Simulation summary

Q: What does r2SCAN give for Mg2CdGa in I4/mcm?
A: The crystal density is 4.67 g/cm³, the cohesive energy is 1.89 eV per atom and the electronic density of states at the Fermi level N(EF) is 0.339 per eV per atom.

Measurements on V2O5 (Pmmn) find a density of 3.36 g/cm³ (293 K).
Task: estimate the r2SCAN+D4 result for vanadium pentoxide in C2/m (spin-paired calculation).
Answer: crystal density 3.42 g/cm³

Task: estimate the HSE06 result for Ca₄ZnAl₂Si₃Te₂ in R3m.
Answer: crystal density 3.46 g/cm³ and formation energy with respect to competing phases 45 meV atom⁻¹

Q: What does r2SCAN+rVV10 give for ZrTiTe₆ in Pm?
A: The crystal density is 6.61 g/cm³, the formation energy with respect to competing phases is 34 meV atom⁻¹, the cohesive energy is 3.94 eV per atom and the electronic density of states at the Fermi level N(EF) is 0.26 per eV per atom.